First-principles data

| compound | space group | method | result |
|---|---|---|---|
| quadruple perovskite YCu3Mn4O12 | - | r2SCAN+U | unscreened Drude plasma energy 2.06 eV; percentage of solar radiation absorbed by an opaque slab 75 %; visible transmittance T_vis at a film thickness of 10 nm 67 %; average interband ε₂ between 800 and 2500 nm 1.9 |
| Y2Au3Zn4Al | P-4m2, #115 | r²SCAN | unscreened Drude plasma energy 5.79 eV; lowest principal unscreened plasma frequency 4.39 eV; lowest plasmon energy ħω_pl 12.91 eV; −ε′/ε″ (633 nm) 1.1; percentage of solar radiation absorbed by an opaque slab 30 %; visible transmittance T_vis at a film thickness of 10 nm 43 % |
| Zr5Co2Pt | I4/mcm | r²SCAN | unscreened Drude plasma energy 2.54 eV; lowest principal unscreened plasma frequency 2.00 eV; lowest plasmon energy ħω_pl 16.39 eV; −ε′/ε″ (633 nm) 0.21; percentage of solar radiation absorbed by an opaque slab 37 %; visible transmittance T_vis at a film thickness of 10 nm 21 % |
| Sc6P2S | P2_1/c, #14 | r²SCAN | unscreened Drude plasma energy 1.69 eV; lowest principal unscreened plasma frequency 1.59 eV; lowest plasmon energy ħω_pl 16.74 eV; percentage of solar radiation absorbed by an opaque slab 55 %; visible transmittance T_vis at a film thickness of 10 nm 43 %; width of the hyperbolic frequency range 0.00 eV |
| Ti2VPdN | P4/mmm, #123 | r²SCAN | unscreened Drude plasma energy 2.75 eV; lowest principal unscreened plasma frequency 1.62 eV; lowest plasmon energy ħω_pl 13.24 eV; percentage of solar radiation absorbed by an opaque slab 44 %; visible transmittance T_vis at a film thickness of 10 nm 18 %; width of the hyperbolic frequency range 0.00 eV |
| Nb8C3N2 | C2/m | r²SCAN | unscreened Drude plasma energy 3.57 eV; lowest principal unscreened plasma frequency 3.25 eV; lowest plasmon energy ħω_pl 20.98 eV; percentage of solar radiation absorbed by an opaque slab 43 %; visible transmittance T_vis at a film thickness of 10 nm 21 %; width of the hyperbolic frequency range 0.00 eV |
| La2CoGa | Cmcm, #63 | r²SCAN | unscreened Drude plasma energy 2.82 eV; lowest principal unscreened plasma frequency 2.70 eV; lowest plasmon energy ħω_pl 11.83 eV; −ε′/ε″ (633 nm) 0.18; percentage of solar radiation absorbed by an opaque slab 38 %; visible transmittance T_vis at a film thickness of 10 nm 24 % |
| PtAuZn2 | Pmmm | r²SCAN | unscreened Drude plasma energy 7.68 eV; lowest principal unscreened plasma frequency 6.53 eV; lowest plasmon energy ħω_pl 15.22 eV; −ε′/ε″ (633 nm) 0.99; percentage of solar radiation absorbed by an opaque slab 28 %; visible transmittance T_vis at a film thickness of 10 nm 40 % |